First-principles data

| formula | space group | system | method | remark | formation enthalpy [eV] |
|---|---|---|---|---|---|
| In<sub>5</sub>Co<sub>2</sub>Zr<sub>2</sub>Hf<sub>2</sub> | P2/m, No. 10 | neutral interstitial zirconium (Zr<sub>i</sub>), 33-atom host supercell, chemical potentials taken from the elemental phases | HSE06 | doubtful: it includes the strain energy of another functional's geometry | 2.99 |
| Pt<sub>3</sub>CaSi | I4mm, No. 107 | neutral oxygen at an interstitial site (O<sub>i</sub>), 25-atom host supercell, chemical potentials taken from the elemental phases | SevenNet-l3i5 (machine-learned potential) | - | -0.94 |